At the PBEsol level, Mn substituting for Re in Re2Al (I4/mmm) (1 in 18) shows a mean density of states in a window of roughly ±0.4 eV centred on E<sub>F</sub> of 0.451 states/eV per atom.
According to LDA, orthorhombic Ag<sub>3</sub>Mg (Cmmm) has a mean density of states in a window of roughly ±0.4 eV centred on E<sub>F</sub> of 0.283 states/eV per atom.
At the r2SCAN level, a C<sub>N</sub> center (site 2 of 3) in hexagonal Nb<sub>5</sub>HfN<sub>6</sub> (P-6m2) (16.7% C doping) shows a mean density of states in a window of roughly ±0.4 eV centred on E<sub>F</sub> of 0.252 states/eV per atom.
At the AM05 level, Sn substituting for Bi in InBi (P4/nmm) (25% Sn) shows a mean density of states in a window of roughly ±0.4 eV centred on E<sub>F</sub> of 0.446 states/eV per atom.
At the PBEsol level, monoclinic InGa<sub>2</sub>N<sub>3</sub> (P2<sub>1</sub>/m) (remark: doubtful) shows a mean density of states in a window of roughly ±0.4 eV centred on E<sub>F</sub> of 0.015 states/eV per atom.
At the PBEsol level, a S<sub>Se</sub> center (site 2 of 3) in monoclinic PtSeTe (Cm) (1 of 9 replaced) shows a mean density of states in a window of roughly ±0.4 eV centred on E<sub>F</sub> of 0.360 states/eV per atom.
According to PW91, tetragonal NbWSi<sub>4</sub> (I4<sub>1</sub>/amd) has a mean density of states in a window of roughly ±0.4 eV centred on E<sub>F</sub> of 0.270 states/eV per atom.
At the PW91 level, Au substituting for Ag in AgIn (P-6m2) (1 in 18) shows a mean density of states in a window of roughly ±0.4 eV centred on E<sub>F</sub> of 0.337 states/eV per atom.
At the PBEsol level, pyrite-type PdSe<sub>2</sub> shows a mean density of states in a window of roughly ±0.4 eV centred on E<sub>F</sub> of 0.573 states/eV per atom.
At the PBEsol level, a N<sub>i</sub><sup>0</sup> center in monoclinic ZrHf<sub>5</sub>N<sub>6</sub> (P2/m) (supercell of 24 atoms) shows a mean density of states in a window of roughly ±0.4 eV centred on E<sub>F</sub> of 0.247 states/eV per atom.
At the PBE+rVV10L level, an In<sub>Sn</sub> center in cubic Sn<sub>2</sub>Ag (Fm-3m) (1 of 16 replaced) (remark: doubtful) shows a mean density of states in a window of roughly ±0.4 eV centred on E<sub>F</sub> of 0.485 states/eV per atom.
According to PBE, a Bi<sub>Si</sub> center (next to 5 Co, 2 Ru and 6 Si) in rhombohedral Co<sub>3</sub>RuSi<sub>4</sub> (R3) (25% Bi doping) has a mean density of states in a window of roughly ±0.4 eV centred on E<sub>F</sub> of 0.567 states/eV per atom, a total spin magnetic moment of the cell of 0.000 Bohr magnetons and a highest spin magnetic moment among all atomic sites of 0.000 Bohr magnetons.